Simulation summary

amorphous In-Ga-Zn-O (In:Ga:Zn = 1:4:1), hydroxyl's H at interstitial H (charge +1)
functional: r2SCAN
remark: such values missed their lab check, which had only other elements; a learned potential made the glass; some sites include a lasting rearrangement of the glass
avg. absolute ²H QCC (C_Q, 8 sites): 0.250 MHz
lowest absolute value of C_Q(²H) across 8 sites: 0.150 MHz
maximum magnitude of the ²H quadrupolar coupling constant C_Q over 8 sites: 0.289 MHz
1σ dispersion in the magnitude of C_Q (e²qQ/h) for ²H over 8 sites: 0.050 MHz

amorphous SiO2 after drying, with 1.4 free OH/nm² and exposed, strained Si centers, Hf atom (in Cl3Hf; bonded to 3 Cl, and to O of the surface) of reacted HfCl4 (split into Cl3Hf (on O) and Cl (on Si)), adsorption density 0.69 nm⁻²
functional: HSE06 ΔSCF on r²SCAN+rVV10 geometries
remark: not checked against measurements; one small patch, and a learned potential made the glass; the surface is metastable, as it has a lower form; other products may be lower; less sure for a transition metal in a compound
Hf 4f7/2 XPS peak shift in binding energy, referenced to Hf with 4 bonded Cl neighbours in HfCl4 vapour: -0.87 eV